Relaxed structures from a DFT study of HCOOH adsorbed on Ru(10-15) precovered with 1.8 PhEt per nm²

They can include metastable forms and reference structures, such as a clean host or a free molecule. Learned potentials proposed many of the starting structures, and made any amorphous part.

A slab (C25H32O2Ru100), relaxed in rev-vdW-DF2 with the first 50 atoms held:
159
Lattice="14.2115 0 0 -6.4626 11.9131 0 0 0 25" pbc="T T F"
Ru 7.378 0.919 6
Ru 6.086 3.301 6
Ru 4.793 5.684 6
Ru 3.501 8.067 6
Ru 2.208 10.449 6
Ru 0.273 0.148 6.134
Ru -1.02 2.53 6.134
Ru -2.312 4.913 6.134
Ru -3.605 7.296 6.134
Ru -4.897 9.678 6.134
Ru 4.793 1.058 6.803
Ru 3.501 3.441 6.803
Ru 2.208 5.824 6.803
Ru 0.916 8.206 6.803
Ru -0.377 10.589 6.803
Ru 11.899 0.287 6.937
Ru 10.607 2.67 6.937
Ru 9.314 5.053 6.937
Ru 8.022 7.435 6.937
Ru 6.729 9.818 6.937
Ru 2.208 1.198 7.607
Ru 0.916 3.581 7.607
Ru -0.377 5.963 7.607
Ru -1.669 8.346 7.607
Ru -2.962 10.729 7.607
Ru 9.314 0.427 7.741
Ru 8.022 2.81 7.741
Ru 6.729 5.192 7.741
Ru 5.437 7.575 7.741
Ru 4.144 9.957 7.741
Ru -0.377 1.338 8.411
Ru -1.669 3.72 8.411
Ru -2.962 6.103 8.411
Ru -4.254 8.485 8.411
Ru -5.547 10.868 8.411
Ru 6.729 0.567 8.544
Ru 5.437 2.949 8.544
Ru 4.144 5.332 8.544
Ru 2.852 7.714 8.544
Ru 1.559 10.097 8.544
Ru 11.25 1.477 9.214
Ru 9.957 3.86 9.214
Ru 8.665 6.242 9.214
Ru 7.372 8.625 9.214
Ru 6.08 11.008 9.214
Ru 4.144 0.706 9.348
Ru 2.852 3.089 9.348
Ru 1.559 5.471 9.348
Ru 0.267 7.854 9.348
Ru -1.026 10.237 9.348
Ru 8.666 1.619 10.017
Ru 7.376 4 10.006
Ru 6.086 6.386 10.015
Ru 4.801 8.767 10.012
Ru 3.498 11.152 10.005
Ru 1.569 0.852 10.123
Ru 0.281 3.233 10.139
Ru -1.016 5.61 10.129
Ru -2.309 7.997 10.111
Ru -3.598 10.386 10.13
Ru 6.076 1.762 10.771
Ru 4.79 4.148 10.772
Ru 3.5 6.529 10.764
Ru 2.207 8.902 10.789
Ru 0.911 11.291 10.768
Ru 13.192 0.989 10.936
Ru 11.885 3.358 10.947
Ru 10.581 5.741 10.918
Ru 9.3 8.122 10.931
Ru 7.995 10.523 10.946
Ru 3.481 1.883 11.646
Ru 2.183 4.279 11.63
Ru 0.887 6.662 11.636
Ru -0.406 9.041 11.639
Ru -1.697 11.395 11.617
Ru 10.578 1.128 11.695
Ru 9.297 3.503 11.717
Ru 7.993 5.867 11.743
Ru 6.706 8.254 11.728
Ru 5.403 10.633 11.725
Ru 0.929 2.042 12.338
Ru -0.401 4.392 12.33
Ru -1.717 6.795 12.346
Ru -3.02 9.194 12.329
Ru -4.273 11.517 12.325
Ru 7.996 1.266 12.537
Ru 6.664 3.651 12.452
Ru 5.401 6.007 12.458
Ru 4.125 8.404 12.479
Ru 2.812 10.759 12.45
Ru 12.607 2.18 13.139
Ru 11.295 4.586 13.146
Ru 9.939 6.982 13.132
Ru 8.702 9.35 13.066
Ru 4.124 3.798 13.242
Ru 1.602 8.59 13.226
Ru 7.435 11.7 13.192
Ru 5.389 1.431 13.26
Ru 2.887 6.167 13.328
Ru 0.303 10.879 13.306
H 3.078 7.85 14.09
C -1.519 6.97 14.512
H -0.539 7.447 14.619
C 8.552 0.966 14.676
H 9.629 1.122 14.703
C 7.701 2.106 14.717
H 8.161 3.097 14.73
C -2.699 7.784 14.721
H 7.399 5.482 14.76
C -1.618 5.554 14.822
H -2.567 8.874 14.765
H 4.714 11.481 14.772
C 12.139 0.066 14.921
C 0.393 1.27 15.006
H 1.382 1.746 14.997
H -0.677 5.022 14.993
H 5.78 9.272 14.975
C 12.156 1.496 15.145
C 6.315 1.979 15.133
C 3.389 5.427 15.141
C 1.57 11.573 15.079
C -0.772 2.127 15.165
C 6.794 11.138 15.215
C 5.793 0.656 15.338
O 4.039 4.345 15.289
C 11.367 4.989 15.292
C -3.907 7.231 15.257
H 7.499 9.116 15.331
C -6.136 11.78 15.282
C 10.189 5.815 15.424
H 2.3 10.823 15.391
C 0.207 11.413 15.459
H 11.27 1.983 15.556
H 5.814 2.844 15.573
H -0.625 3.117 15.598
H 1.06 8.72 15.647
C 6.588 9.697 15.596
H -5.241 11.225 15.571
H 9.561 7.89 15.714
H 4.801 0.561 15.793
H 11.378 4.039 15.834
C 7.628 5.731 15.812
H 7.532 6.823 15.905
H -1.214 9.896 15.988
H 9.068 4.145 16.136
H 2.564 6.838 16.062
C 9.022 5.244 16.197
O 3.026 6.011 16.311
C -0.261 10.295 16.373
H 6.861 5.272 16.455
C 0.724 9.157 16.611
C 6.267 9.522 17.085
H 0.255 8.351 17.195
H 1.62 9.496 17.153
H 9.206 5.485 17.263
H 6.106 8.461 17.325
H 5.351 10.073 17.349
H -0.51 10.758 17.348
H 7.082 9.902 17.72

A slab (C25H32O2Ru100), relaxed in rev-vdW-DF2 with the first 50 atoms held:
159
Lattice="14.2115 0 0 -6.4626 11.9131 0 0 0 25" pbc="T T F"
Ru 7.378 0.919 6
Ru 6.086 3.301 6
Ru 4.793 5.684 6
Ru 3.501 8.067 6
Ru 2.208 10.449 6
Ru 0.273 0.148 6.134
Ru -1.02 2.53 6.134
Ru -2.312 4.913 6.134
Ru -3.605 7.296 6.134
Ru -4.897 9.678 6.134
Ru 4.793 1.058 6.803
Ru 3.501 3.441 6.803
Ru 2.208 5.824 6.803
Ru 0.916 8.206 6.803
Ru -0.377 10.589 6.803
Ru 11.899 0.287 6.937
Ru 10.607 2.67 6.937
Ru 9.314 5.053 6.937
Ru 8.022 7.435 6.937
Ru 6.729 9.818 6.937
Ru 2.208 1.198 7.607
Ru 0.916 3.581 7.607
Ru -0.377 5.963 7.607
Ru -1.669 8.346 7.607
Ru -2.962 10.729 7.607
Ru 9.314 0.427 7.741
Ru 8.022 2.81 7.741
Ru 6.729 5.192 7.741
Ru 5.437 7.575 7.741
Ru 4.144 9.957 7.741
Ru -0.377 1.338 8.411
Ru -1.669 3.72 8.411
Ru -2.962 6.103 8.411
Ru -4.254 8.485 8.411
Ru -5.547 10.868 8.411
Ru 6.729 0.567 8.544
Ru 5.437 2.949 8.544
Ru 4.144 5.332 8.544
Ru 2.852 7.714 8.544
Ru 1.559 10.097 8.544
Ru 11.25 1.477 9.214
Ru 9.957 3.86 9.214
Ru 8.665 6.242 9.214
Ru 7.372 8.625 9.214
Ru 6.08 11.008 9.214
Ru 4.144 0.706 9.348
Ru 2.852 3.089 9.348
Ru 1.559 5.471 9.348
Ru 0.267 7.854 9.348
Ru -1.026 10.237 9.348
Ru 8.671 1.626 10.008
Ru 7.384 4.004 10.014
Ru 6.081 6.388 10.017
Ru 4.787 8.765 10.025
Ru 3.499 11.152 10.004
Ru 1.572 0.854 10.136
Ru 0.279 3.233 10.122
Ru -1.012 5.622 10.132
Ru -2.308 7.999 10.118
Ru -3.602 10.38 10.13
Ru 6.067 1.766 10.801
Ru 4.798 4.144 10.759
Ru 3.495 6.52 10.772
Ru 2.208 8.911 10.771
Ru 0.913 11.297 10.779
Ru 13.182 0.981 10.919
Ru 11.892 3.356 10.924
Ru 9.315 8.131 10.942
Ru 10.584 5.758 10.955
Ru 8.01 10.496 10.951
Ru 3.494 1.89 11.642
Ru 2.196 4.266 11.646
Ru 0.877 6.655 11.608
Ru -0.396 9.019 11.646
Ru -1.697 11.417 11.63
Ru 10.577 1.108 11.735
Ru 9.286 3.494 11.73
Ru 7.992 5.873 11.722
Ru 6.701 8.277 11.702
Ru 5.414 10.647 11.712
Ru -0.436 4.439 12.332
Ru -1.692 6.769 12.327
Ru -2.951 9.195 12.316
Ru -4.282 11.529 12.328
Ru 0.875 2.043 12.388
Ru 2.792 10.802 12.447
Ru 7.968 1.248 12.466
Ru 6.701 3.652 12.456
Ru 5.393 5.966 12.46
Ru 4.116 8.402 12.561
Ru 12.534 2.221 13.125
Ru 11.285 4.587 13.068
Ru 7.426 11.742 13.127
Ru 10.035 6.95 13.178
Ru 8.724 9.319 13.151
Ru 0.295 10.975 13.206
Ru 5.53 1.414 13.316
Ru 4.149 3.78 13.257
Ru 2.841 6.115 13.262
Ru 1.52 8.63 13.304
C 0.84 2.155 14.618
H 7.316 6.489 14.633
C 4.065 9.022 14.727
H 1.799 2.64 14.837
C -0.347 2.977 14.842
C 8.197 7.1 14.846
H 5.671 7.574 14.812
C 4.592 7.699 14.763
H 4.766 9.861 14.789
C 0.718 0.729 14.931
H -0.191 4.059 14.955
C 8.046 8.522 15.05
H 3.533 1.136 15.051
H 9.767 2.342 15.11
H -2.491 10.378 15.127
H 2.868 11.418 15.15
H 1.628 0.193 15.209
C 12.491 1.003 15.208
C 5.097 2.3 15.182
O 4.293 3.364 15.232
C 9.395 6.415 15.18
C 3.769 6.572 15.164
C 2.682 9.279 15.157
C 13.662 0.153 15.252
C 12.611 2.43 15.273
H 11.476 4.257 15.284
H 7.066 8.928 15.309
C -4.974 9.28 15.308
H 11.528 0.549 15.443
O 4.448 1.027 15.395
H 9.373 5.342 15.37
C 2.371 6.803 15.361
C -3.629 7.197 15.36
C 1.847 8.15 15.421
C -3.706 8.616 15.351
H -1.576 8.885 15.363
H 0.342 10.983 15.391
H 4.248 5.683 15.58
H -2.687 6.725 15.646
C -2.482 9.426 15.686
H -5.036 10.275 15.746
H 5.985 2.332 15.838
H 1.76 6.003 15.789
C 2.476 10.629 15.821
H 7.131 11.107 15.771
C 11.556 3.316 15.897
H 0.891 8.3 15.932
C 10.175 2.69 16.073
C 1.063 10.984 16.246
H 9.471 3.421 16.496
H 7.485 0.081 16.679
H 3.125 10.641 16.722
H 10.214 1.838 16.77
H 11.933 3.672 16.876
H 0.664 10.273 16.985
C -2.429 9.716 17.196
H -1.574 10.363 17.435
H -3.34 10.235 17.532
H -2.339 8.785 17.776

A slab (C25H32O2Ru100), relaxed in rev-vdW-DF2 with the first 50 atoms held:
159
Lattice="14.2115 0 0 -6.4626 11.9131 0 0 0 25" pbc="T T F"
Ru 7.378 0.919 6
Ru 6.086 3.301 6
Ru 4.793 5.684 6
Ru 3.501 8.067 6
Ru 2.208 10.449 6
Ru 0.273 0.148 6.134
Ru -1.02 2.53 6.134
Ru -2.312 4.913 6.134
Ru -3.605 7.296 6.134
Ru -4.897 9.678 6.134
Ru 4.793 1.058 6.803
Ru 3.501 3.441 6.803
Ru 2.208 5.824 6.803
Ru 0.916 8.206 6.803
Ru -0.377 10.589 6.803
Ru 11.899 0.287 6.937
Ru 10.607 2.67 6.937
Ru 9.314 5.053 6.937
Ru 8.022 7.435 6.937
Ru 6.729 9.818 6.937
Ru 2.208 1.198 7.607
Ru 0.916 3.581 7.607
Ru -0.377 5.963 7.607
Ru -1.669 8.346 7.607
Ru -2.962 10.729 7.607
Ru 9.314 0.427 7.741
Ru 8.022 2.81 7.741
Ru 6.729 5.192 7.741
Ru 5.437 7.575 7.741
Ru 4.144 9.957 7.741
Ru -0.377 1.338 8.411
Ru -1.669 3.72 8.411
Ru -2.962 6.103 8.411
Ru -4.254 8.485 8.411
Ru -5.547 10.868 8.411
Ru 6.729 0.567 8.544
Ru 5.437 2.949 8.544
Ru 4.144 5.332 8.544
Ru 2.852 7.714 8.544
Ru 1.559 10.097 8.544
Ru 11.25 1.477 9.214
Ru 9.957 3.86 9.214
Ru 8.665 6.242 9.214
Ru 7.372 8.625 9.214
Ru 6.08 11.008 9.214
Ru 4.144 0.706 9.348
Ru 2.852 3.089 9.348
Ru 1.559 5.471 9.348
Ru 0.267 7.854 9.348
Ru -1.026 10.237 9.348
Ru 8.669 1.623 10.011
Ru 7.383 4.002 10.011
Ru 6.083 6.386 10.014
Ru 4.787 8.762 10.024
Ru 3.5 11.151 10.006
Ru 1.573 0.85 10.135
Ru 0.275 3.23 10.115
Ru -1.011 5.621 10.13
Ru -2.307 7.998 10.118
Ru -3.593 10.384 10.138
Ru 6.086 1.767 10.76
Ru 4.785 4.13 10.774
Ru 3.494 6.515 10.775
Ru 2.209 8.91 10.771
Ru 0.917 11.295 10.776
Ru 13.182 0.98 10.918
Ru 11.892 3.355 10.922
Ru 9.314 8.133 10.948
Ru 10.585 5.757 10.953
Ru 8.014 10.495 10.958
Ru 3.49 1.911 11.65
Ru 2.186 4.261 11.646
Ru 0.878 6.66 11.61
Ru -0.4 9.023 11.647
Ru -1.686 11.435 11.648
Ru 10.574 1.107 11.738
Ru 9.282 3.491 11.733
Ru 7.989 5.867 11.72
Ru 6.707 8.277 11.7
Ru 5.414 10.644 11.71
Ru -0.436 4.439 12.328
Ru -1.696 6.767 12.327
Ru -2.949 9.193 12.317
Ru -4.279 11.526 12.337
Ru 0.873 2.041 12.379
Ru 2.8 10.8 12.447
Ru 7.956 1.248 12.466
Ru 6.71 3.622 12.455
Ru 5.4 5.972 12.458
Ru 4.116 8.404 12.562
Ru 12.531 2.219 13.123
Ru 11.283 4.584 13.067
Ru 7.421 11.746 13.126
Ru 10.032 6.945 13.168
Ru 8.741 9.322 13.165
Ru 0.294 10.97 13.204
Ru 5.439 1.403 13.277
Ru 4.213 3.823 13.314
Ru 2.85 6.102 13.267
Ru 1.514 8.641 13.302
C 0.827 2.152 14.607
H 7.288 6.518 14.614
C 4.049 9.046 14.722
H 1.799 2.62 14.795
C -0.349 2.988 14.832
C 8.174 7.117 14.837
H 5.646 7.59 14.831
C 4.569 7.722 14.768
H 4.754 9.883 14.784
C 0.7 0.732 14.932
H -0.184 4.07 14.935
H -1.753 9.257 14.937
H 9.756 2.376 15.132
C 8.04 8.536 15.054
C 2.667 9.313 15.149
H 1.614 0.209 15.208
C 12.474 1.027 15.21
O 5.238 1.742 15.217
C 4.735 2.998 15.223
C 9.368 6.42 15.156
C 3.739 6.602 15.177
H 2.916 11.445 15.166
C 13.639 0.168 15.251
C 12.607 2.452 15.271
H 11.476 4.285 15.269
H 9.34 5.345 15.334
H 7.059 8.95 15.294
H 0.396 11.208 15.305
H -2.94 11.409 15.265
C 2.341 6.84 15.362
C -3.654 7.193 15.364
C 1.825 8.19 15.419
C -4.981 9.276 15.373
H 11.508 0.582 15.451
H 6.443 3.852 15.484
C -3.724 8.614 15.457
H 4.233 5.739 15.626
H 3.729 3.06 15.704
H -2.725 6.703 15.662
H 1.72 6.047 15.79
C -2.456 9.359 15.794
H -5.063 10.278 15.785
C 2.475 10.664 15.816
H 7.098 11.121 15.768
C 11.559 3.349 15.891
O 5.557 3.932 15.898
H 0.867 8.348 15.924
C 10.178 2.73 16.087
C -2.614 10.831 16.144
C 1.063 11.07 16.194
H 9.482 3.466 16.517
H -1.658 11.268 16.455
H -1.969 8.814 16.625
H 7.514 0.135 16.698
H 3.092 10.647 16.738
H 10.221 1.883 16.789
H 0.572 10.333 16.846
H 11.945 3.717 16.861
H -3.332 10.985 16.965

A slab (C25H32O2Ru100), relaxed in rev-vdW-DF2 with the first 50 atoms held:
159
Lattice="14.2115 0 0 -6.4626 11.9131 0 0 0 25" pbc="T T F"
Ru 7.378 0.919 6
Ru 6.086 3.301 6
Ru 4.793 5.684 6
Ru 3.501 8.067 6
Ru 2.208 10.449 6
Ru 0.273 0.148 6.134
Ru -1.02 2.53 6.134
Ru -2.312 4.913 6.134
Ru -3.605 7.296 6.134
Ru -4.897 9.678 6.134
Ru 4.793 1.058 6.803
Ru 3.501 3.441 6.803
Ru 2.208 5.824 6.803
Ru 0.916 8.206 6.803
Ru -0.377 10.589 6.803
Ru 11.899 0.287 6.937
Ru 10.607 2.67 6.937
Ru 9.314 5.053 6.937
Ru 8.022 7.435 6.937
Ru 6.729 9.818 6.937
Ru 2.208 1.198 7.607
Ru 0.916 3.581 7.607
Ru -0.377 5.963 7.607
Ru -1.669 8.346 7.607
Ru -2.962 10.729 7.607
Ru 9.314 0.427 7.741
Ru 8.022 2.81 7.741
Ru 6.729 5.192 7.741
Ru 5.437 7.575 7.741
Ru 4.144 9.957 7.741
Ru -0.377 1.338 8.411
Ru -1.669 3.72 8.411
Ru -2.962 6.103 8.411
Ru -4.254 8.485 8.411
Ru -5.547 10.868 8.411
Ru 6.729 0.567 8.544
Ru 5.437 2.949 8.544
Ru 4.144 5.332 8.544
Ru 2.852 7.714 8.544
Ru 1.559 10.097 8.544
Ru 11.25 1.477 9.214
Ru 9.957 3.86 9.214
Ru 8.665 6.242 9.214
Ru 7.372 8.625 9.214
Ru 6.08 11.008 9.214
Ru 4.144 0.706 9.348
Ru 2.852 3.089 9.348
Ru 1.559 5.471 9.348
Ru 0.267 7.854 9.348
Ru -1.026 10.237 9.348
Ru 8.672 1.624 10.01
Ru 7.382 4.001 10.017
Ru 6.082 6.387 10.013
Ru 4.79 8.765 10.012
Ru 3.496 11.152 10.008
Ru 1.569 0.856 10.14
Ru 0.28 3.23 10.126
Ru -1.013 5.621 10.126
Ru -2.31 8 10.119
Ru -3.598 10.378 10.134
Ru 6.064 1.769 10.804
Ru 4.798 4.144 10.76
Ru 3.5 6.514 10.771
Ru 2.211 8.918 10.764
Ru 0.915 11.292 10.787
Ru 13.182 0.993 10.927
Ru 11.888 3.356 10.931
Ru 10.578 5.757 10.939
Ru 9.315 8.134 10.926
Ru 8.008 10.505 10.937
Ru 3.488 1.896 11.645
Ru 2.198 4.267 11.644
Ru 0.872 6.65 11.614
Ru -0.393 9.018 11.64
Ru -1.696 11.418 11.64
Ru 10.575 1.109 11.732
Ru 9.287 3.492 11.726
Ru 7.988 5.873 11.731
Ru 6.702 8.279 11.7
Ru 5.418 10.643 11.702
Ru -0.439 4.433 12.315
Ru -1.686 6.762 12.317
Ru -2.95 9.193 12.338
Ru -4.286 11.536 12.327
Ru 0.874 2.043 12.411
Ru 7.955 1.242 12.475
Ru 6.69 3.656 12.466
Ru 5.404 5.956 12.466
Ru 4.138 8.408 12.53
Ru 2.786 10.814 12.474
Ru 12.547 2.237 13.149
Ru 11.287 4.581 13.062
Ru 8.712 9.309 13.131
Ru 7.419 11.715 13.124
Ru 2.834 6.162 13.238
Ru 10.025 6.94 13.167
Ru 0.279 10.975 13.209
Ru 5.543 1.403 13.33
Ru 4.139 3.809 13.274
Ru 1.521 8.582 13.285
C 4.302 9.073 14.637
H 3.434 1.001 14.657
C 0.729 2.071 14.684
H 5.133 9.782 14.655
H 0.391 4.798 14.835
H 7.525 6.391 14.806
C 4.571 7.68 14.781
H 1.676 2.585 14.893
C 8.403 7.034 14.924
H 5.61 7.355 14.87
C 2.963 9.573 14.922
C 0.7 0.632 14.952
C -0.48 2.834 15.021
C -3.559 8.634 15.018
H -2.655 9.257 15.011
C 8.205 8.463 15.094
H 2.853 10.647 15.12
H 1.646 0.155 15.214
C 12.474 0.722 15.169
O 4.233 0.942 15.241
C 4.881 2.225 15.168
O 4.083 3.294 15.217
H 8.826 4.41 15.232
H 10.594 4.458 15.174
C 9.639 6.389 15.238
C 3.533 6.751 15.173
C -3.406 7.225 15.211
C -4.836 9.28 15.203
H 11.52 0.214 15.322
C 12.517 2.144 15.311
C 2.186 7.274 15.29
C 7.228 11.871 15.257
H -2.418 6.813 15.429
C 1.924 8.7 15.377
H 7.233 8.818 15.444
C -0.285 4.247 15.518
H -1.248 4.786 15.5
C 9.697 4.945 15.645
H 11.667 2.671 15.75
H 3.813 5.836 15.704
H 1.425 6.621 15.724
H -4.859 10.26 15.676
H 7.218 10.895 15.745
H 5.713 2.212 15.894
H 0.505 10.23 15.862
H -0.109 8.577 16.047
C 0.778 9.214 16.213
C 0.298 4.254 16.941
H 1.301 3.802 16.963
C 9.796 4.754 17.163
H 0.38 5.281 17.327
H 9.833 3.685 17.422
H -0.348 3.686 17.629
H 10.697 5.239 17.568
H 8.921 5.196 17.663
C 1.124 9.258 17.708
H 1.999 9.899 17.888
H 1.359 8.252 18.086
H 0.282 9.657 18.293
